DFT results

HISS predicts that an O-vacancy–2H complex near the interface of an Al2O3 overlayer on Al0.25Ga0.75N(0001) (depth 0.8 Å in a-Al2O3 from interface 1 with the Ga face (0001) of Al0.25Ga0.75N) (remark: one site in one model; a nearby site is lower; a lower state of another sort isn't counted; a lower structure may be missing; the passivant doesn't stay bonded at the defect; includes a wider rearrangement of the stack; its depth differs with its charge; not checked against measurements) has a binding energy relative to 2 atomic H (positive if bound), E_F = 0 at the Al0.25Ga0.75N VBM of 9.18 eV.
DFT-HSE06 predicts that an O vacancy with added 2 H near the interface of amorphous HfO2 on amorphous SiO2 (2.7 Å into the amorphous HfO2 from interface 1) (remark: one site in one model; not checked against measurements) has a −ΔE for the capture of 2 free H atoms, with q = +1 before and after capture of 4.19 eV, a −ΔE for the capture of 2 free H atoms, with q = 0 before and after capture of 5.85 eV and an energy released on binding 2 free H atoms, for E_F = E_CBM of amorphous HfO2 of 7.25 eV.
DFT-HSE06 gives V_O with 2 added H near the a-HfO2/a-InGa3Zn2O8 interface (0.7 angstroms inside the InGa3Zn2O8 (amorphous) from interface 1) (remark: one site in one model; not checked against measurements) a −ΔE for the capture of 2 free H atoms, with q = 0 before and after capture of 3.81 eV.
HISS predicts that V_O with 2 added H near the a-La2O3/a-SiO2 interface (0.5 angstroms inside the La2O3 (amorphous) from interface 1) (remark: one site in one model; a nearby site is lower; a lower state of another sort isn't counted; includes a wider rearrangement of the stack; a lower structure may be missing; the passivant doesn't stay bonded at the defect; an unsure charge correction; not checked against measurements) has a total detachment energy of 2 H to free atoms, Fermi level at the valence band edge of amorphous La2O3 of 12.01 eV and a total binding energy with respect to 2 isolated H atoms (positive = stable), Fermi level at the middle of the a-La2O3 band gap of 6.66 eV.
DFT-HSE06 gives V_O with 2 added H near the a-Al2O3/a-SiO2 interface (0.5 angstroms inside the SiO2 (amorphous) from interface 1) (remark: one site in one model; a lower state of another sort isn't counted; includes a wider rearrangement of the stack; not checked against measurements) a −ΔE for the capture of 2 free H atoms, with q = +2 before and after capture of 6.40 eV.